Computed values

crystal & space group & case & method & calculated gap between filled and empty levels [eV] \\
\hline
Sr$_{2}$GaSbO$_{6}$ & P4/mbm, #127 & neutral oxygen vacancy (next to 1 Ga and 1 Sb), simulation box of 40 atoms & HSE06@PBE & 2.661 \\
BiSbSeTe$_{2}$ & R3m, #160 & - & rev-vdW-DF2 & 0.127 \\